Task: estimate the r2SCAN+rVV10 result for C36H28N2NiO2 in P-1.
Answer: electron mass (at 3° from c) 2.6 m_e, electron mass (at 16° from a) 15 m_e and electron mass (at 16° from the normal to the ac plane) 31 m_e

Task: estimate the HSE06 result for Ba4PoSe3 in Pmmm.
Answer: theoretical least direct gap 2.33 eV, theoretical band gap with spin-orbit coupling 1.78 eV and theoretical least direct gap with spin-orbit coupling 1.79 eV

Task: estimate the r2SCAN result for monoclinic Pd<sub>4</sub>SrAs<sub>6</sub> in C2/c, monoclinic.
Answer: electrons per atom (filled shells, Pd 4d) 9.1, band centre from the Fermi level (filled shells, Pd 4d) -3.65 eV, electrons per atom (filled shells, As 4s) 1.7, band centre from the Fermi level (filled shells, As 4s) -11.12 eV, electrons per atom (filled shells, As 4p) 3.5 and band centre from the Fermi level (filled shells, As 4p) -3.44 eV

Task: estimate the r2SCAN+U result for trigonal MnZnF<sub>6</sub> in P-31c, trigonal.
Answer: quadrupole coupling size (Mn) 1.90 MHz, highest NQR line (Mn) 0.569 MHz, field gradient Vzz (F) 16.0 ×10²¹ V/m² and field gradient's asymmetry (F) 0.23

Q: What does r2SCAN+rVV10 give for PbHSe in P21/c?
A: The theoretical band gap is 1.58 eV.

Task: estimate the r2SCAN+rVV10 result for C18H42N4O4 in P-1.
Answer: elastic constant (C11) 42.9 GPa, elastic constant (C12) 19.0 GPa, elastic constant (C13) 10.4 GPa, elastic constant (C22) 45.2 GPa, elastic constant (C23) 18.0 GPa and elastic constant (C33) 20.9 GPa

Task: estimate the r2SCAN result for monoclinic Zr<sub>4</sub>GeAs<sub>7</sub> in Pm, monoclinic.
Answer: nearest neighbours (Ge–As) 2.56 Å, nearest neighbours (As–As) 2.58 Å, nearest neighbours (Zr–As) 2.78 Å and nearest neighbours (Zr–Ge) 2.80 Å

Q: What does r2SCAN+rVV10 give for K2IF in P4/nmm?
A: The electrons per atom (filled shells, K 3p) is 6.0, the band centre from the valence band top (filled shells, K 3p) is -11.46 eV, the electrons per atom (filled shells, I 5p) is 5.7, the band centre from the valence band top (filled shells, I 5p) is -0.40 eV, the electrons per atom (filled shells, F 2p) is 5.9 and the band centre from the valence band top (filled shells, F 2p) is -1.54 eV.

Q: What does r2SCAN give for hexagonal AlAuCu<sub>6</sub> in P-6m2, hexagonal?
A: The reflectance (450 nm) is 62 %, the reflectance (550 nm) is 72 %, the reflectance (633 nm) is 79 % and the reflectance (650 nm) is 81 %.

Q: What does r2SCAN give for orthorhombic TiSc<sub>3</sub> in Imm2, orthorhombic?
A: The volume is 23.1 Å³/atom.

Task: estimate the r2SCAN result for hexagonal GaMn<sub>6</sub>Ge in P-6m2, hexagonal.
Answer: interband ε2 (0.5 eV) 66, interband ε2 (0.75 eV) 49, interband ε2 (1 eV) 35, interband ε2 (1.25 eV) 27, interband ε2 (1.5 eV) 23 and interband ε2 (2 eV) 18

Task: estimate the r2SCAN+rVV10 result for triclinic ScMg<sub>2</sub>Cl<sub>6</sub> in P-1, triclinic.
Answer: site moments (Sc) 0.59 μB

Task: estimate the r2SCAN result for recoil-free γ-ray resonance absorption by tin-119 in tetragonal SnGa<sub>7</sub>Sr<sub>2</sub> in P-4m2, tetragonal.
Answer: isomer shift against CaSnO3 or SnO2 (Sn) 2.19 mm/s, quadrupole splitting (Sn) 1.05 mm/s, field gradient Vzz (Sn) -12.7 ×10²¹ V/m² and field gradient's asymmetry (Sn) 0.00

Q: What does r2SCAN give for monoclinic ZrMn<sub>2</sub>Na<sub>3</sub>Se<sub>6</sub> in C2/m, monoclinic?
A: The states at the Fermi level is 0.25 per eV per atom.

Q: What does r2SCAN give for triclinic Au<sub>2</sub>GeBi<sub>2</sub> in P-1, triclinic?
A: The states at the Fermi level is 0.39 per eV per atom.

Task: estimate the r2SCAN result for monoclinic RuNi<sub>4</sub>Co in C2/m, monoclinic.
Answer: mean Bader basin volume (Co) 10.4 Å³, mean Bader basin volume (Ni) 10.7 Å³ and mean Bader basin volume (Ru) 14.2 Å³